DFT results

A C atom (bonded to 3 H and S) of intact adsorbed MeSH on bare Ru(0001) slab (coverage 0.99 per nm²) was studied in PBEsol ΔSCF on r2SCAN+rVV10 geometries (remark: not checked against measurements; at best metastable, as a reacted form is lower), where its core-level C 1s binding-energy shift (relative to C bonded to 3 H and S in gaseous MeSH, after adding the adsorbate-free surface's work function) equals -1.53 eV. A C atom (bonded to 3 H and C; one of 2 alike) of intact adsorbed ZnEt2 on bare monoclinic HfO2(-111) (coverage 0.76 per nm²) was studied in HSE06 ΔSCF on r2SCAN+rVV10 geometries (remark: not checked against measurements), where its core-level C 1s binding-energy shift (relative to C bonded to 3 H and C in gaseous ZnEt2) equals -0.56 eV. Within HSE06 ΔSCF on r2SCAN+rVV10 geometries, a C atom (in a molecule with no bond to the surface; bonded to 3 H and C; C-C 1.52 Å) of intact adsorbed Hf(NEtMe)4 on (101) surface of α-cristobalite SiO₂ with a single-silanol density of 4.9 nm⁻² (coverage 0.61 per nm²) (remark: not checked against measurements; at best metastable, as a reacted form is lower) is found to have a C 1s BE shift referenced to C attached to 3 H and one C in TEMAHf vapor of 0.31 eV. Within PBEsol ΔSCF on r2SCAN+rVV10 geometries, a C atom (bonded to 2 H, C and Ga; one of 2 alike) of intact adsorbed GaEt3 on clean α-Al₂O₃(0001) (coverage 0.73 per nm²) (remark: not checked against measurements; at best metastable, as a reacted form is lower) is found to have a core-level C 1s binding-energy shift (relative to C bonded to 2 H, C and Ga in gaseous GaEt3) of -0.30 eV.